Simulation summary

[DFT (r2SCAN)] Al₃La₂Pt₄Zn (P-4m2): number of 3d electrons per zinc atom in filled states = 9.9, occupied Zn 3d band center relative to the Fermi level = -7.38 eV, number of 3p electrons per aluminum atom in filled states = 2.1, occupied Al 3p band center relative to the Fermi level = -3.25 eV
[DFT (r2SCAN)] Co₈NiS₈ (Fm-3m): closest Co–S contact distance = 2.10 Å, closest Ni–S contact distance = 2.38 Å
[DFT (r2SCAN)] AlPtScSi (Cmc2₁): average Bader volume of Sc = 11.1 Å^3, average Bader volume of Pt = 27.8 Å^3, average Bader volume of Al = 7.6 Å^3, average Bader volume of Si = 18.6 Å^3
[DFT (r2SCAN)] Sc2Se3 (C2/m): electron effective mass mn* (density of states) = 0.86 m_e, effective conduction band density of states (300 K) = 2e+19 per cm³, splitting between the lowest and second-lowest conduction bands = 0.53 eV, effective mass of holes = 0.57 m_e, DOS effective mass m*_DOS (holes) = 0.86 m_e, effective density of states in the valence band at 300 K = 2e+19 per cm³
[DFT (r2SCAN)] SbScTi₂ (Cmcm): shear modulus of elasticity = 47.5 GPa, Young's modulus E = 122 GPa, transverse contraction ratio = 0.29, crystal density = 5.39 g cm⁻³, bulk modulus −V(∂P/∂V) = 97.1 GPa, AU = 1.7
[DFT (r2SCAN)] RuTeSe (P21/c): [10−1] hole mass = 0.37 m_e, [101] hole mass = 0.95 m_e, b-axis hole effective mass = 1.0 m_e
[r2SCAN+rVV10] GdKMgSe₃ (Cmcm): calculated band gap = 2.69 eV
[DFT (r2SCAN)] Ba₃O₇Sb₂ (I4/mmm): reflectivity for light of wavelength 450 nm = 9 %, reflectivity for light of wavelength 550 nm = 5 %, reflectivity for light of wavelength 633 nm = 1 %, reflectivity for light of wavelength 650 nm = 0.0 %